Within PET-OMat-S (machine-learned potential), indium replacing gallium (site 3 of 3) in Al<sub>3</sub>Ba<sub>2</sub>Ga<sub>4</sub>Mg (space group C222, no. 21) (1 of 12 replaced) is found to have a substitution energy of 0.22 eV.
Within hybrid DFT (HSE06), a neutral Ca-on-La antisite (site 1 of 2) in CaLa5S8 (space group I-4) (28-atom cell) is found to have a density of states within about 0.4 eV of the Fermi level of 0.333 states/eV per atom.
Within DFT (r2SCAN), tantalum replacing zinc (site 2 of 8) in SZn (space group P3m1, no. 156) (1 of 24 replaced) (remark: doubtful: the moment doesn't fit the electron count, so bands are partly filled on this k-mesh) is found to have a net spin moment of the cell of 2.875 μB and a largest spin moment on one atom of 1.370 μB.
Within hybrid DFT (HSE06), As substituting for Sn in α-SnS (space group Pnma) (1 in 16) (remark: doubtful: it includes the strain energy of another functional's geometry) is found to have a substitution energy of 1.91 eV.
Within DFT-PBEsol, a neutral Pt vacancy (5-fold site) in La2RuPt3As4 (space group P-4m2) (30-atom cell) is found to have a density of states within about 0.4 eV of the Fermi level of 0.553 states/eV per atom.
Within DSH, a neutral interstitial lithium atom in CsF<sub>6</sub>LaPb (space group P3, no. 143) (calculated in a cell of 27 atoms) (remark: doubtful: a hybrid seldom loses a moment, so this one has probably kept a false state from its start) is found to have a calculated widest gap near the Fermi level of 5.839 eV, a calculated gap between filled and empty levels of 0.000 eV, a net spin moment of the cell of 0.000 μB and a largest spin moment on one atom of 0.000 μB.
Magnesium replacing titanium (13-fold site) in Ru<sub>2</sub>Ti<sub>3</sub>Zr (space group P4/mmm, no. 123) (1 of 12 replaced) was studied in SCAN (remark: doubtful: it includes the strain energy of another functional's geometry), where its substitution energy equals 0.76 eV.
Al<sub>2</sub>Ba<sub>6</sub>Cu<sub>3</sub>Ga<sub>19</sub> (space group P1, no. 1) (close dopant pair) was studied in HSE12s (remark: doubtful: it includes the strain energy of another functional's geometry), where its interaction energy of the pair (negative for attraction) equals 0.149 eV.
BaAgSn (space group P213) was studied in DFT-PBEsol, where its bulk modulus equals 42 GPa.
Ge<sub>2</sub>NbRu<sub>3</sub> (space group P4/mmm, no. 123) was studied in hybrid DFT (HSE06) (remark: doubtful: it includes the strain energy of another functional's geometry), where its energy of formation equals -0.41 eV/atom.
The (100) surface plane of Cr<sub>5</sub>W<sub>4</sub> (space group I4/mmm, no. 139) (t<sub>film</sub> = 8.9 Å) was studied in hybrid DFT (HSE06), where its calculated band gap equals 0.00 eV.
The (10-10) surface plane of AgScSe<sub>2</sub> (space group P-3m1, no. 164) (t<sub>film</sub> = 13.4 Å) was studied in MACE-MPA-0 (machine-learned potential), where its surface energy equals 0.47 J/m2.
Neutral gold on the potassium site in AuKPRb (space group Ama2, no. 40) (calculated in a cell of 32 atoms) was studied in DFT (r2SCAN), where its mean outward shift of the defect site's first shell of neighbours equals -0.075 Å and its largest shift of a host atom equals 0.798 Å.
Within r2SCAN-L, antimony replacing silicon (4-fold site) in Ca<sub>2</sub>Cu<sub>4</sub>MgSi<sub>3</sub> (space group P-4m2, no. 115) (1 of 12 replaced) (remark: doubtful: it includes the strain energy of another functional's geometry) is found to have a substitution energy of -0.55 eV.
Within r2SCAN+D3(BJ)-ATM, Sc3Pd12Al (space group P4/mmm) is found to have a density of states within about 0.4 eV of the Fermi level of 0.637 states/eV per atom.
Cadmium replacing gold (6-fold site) in AuOScSe (space group P2<sub>1</sub>, no. 4) (1 of 8 replaced) was studied in hybrid DFT (HSE06) (remark: doubtful: it includes the strain energy of another functional's geometry), where its substitution energy equals 0.30 eV.
Within MACE-MPA-0 (machine-learned potential), AlCu<sub>4</sub>Zn (space group C2/m, no. 12) is found to have a bulk modulus of 124 GPa.
The (110) surface plane of CoNi<sub>5</sub> (space group P4/mmm, no. 123) (t<sub>film</sub> = 6.9 Å) was studied in HSE12, where its calculated band gap equals 0.00 eV.
Within BEEF-vdW, Hf<sub>2</sub>Se<sub>3</sub>Te<sub>3</sub> (space group Pm, no. 6) is found to have a volume of 28.0 Å³/atom.
The (110) surface plane of L21 Cu<sub>2</sub>InMn (t<sub>film</sub> = 4.3 Å) was studied in DFT (r2SCAN), where its density of states within about 0.2 eV of the Fermi level equals 0.496 states/eV per atom, its spin polarisation near the Fermi level equals -13.91 % and its largest spin moment on one atom equals 4.295 μB.
Within r2SCANh, Al2InGaN4 (space group I-4) (remark: doubtful: it includes the strain energy of another functional's geometry) is found to have an energy of mixing from In3GaN4 and Al3GaN4 in the I-42m structure of 21.9 meV/atom.
Lithium replacing bismuth in BiLa<sub>2</sub>O<sub>2</sub> (space group I4/mmm, no. 139) (1 of 5 replaced) was studied in PET-MAD-S 1.6 (machine-learned potential), where its substitution energy equals 0.53 eV.
Mg<sub>4</sub>O<sub>12</sub>Ti<sub>3</sub>Zr (space group P-1, no. 2) was studied in hybrid DFT (HSE06), where its volume equals 10.2 Å³/atom.
Within DFT (r2SCAN), Bi substituting for Sr in Sr3FeN3 (space group P63/m) (1 in 12) is found to have a lattice constant a of 7.580 Å, a lattice constant c of 5.384 Å, a mean distance from the doped site to its 5 nearest neighbours of 3.040 Å and a change in volume per atom of 0.378 %.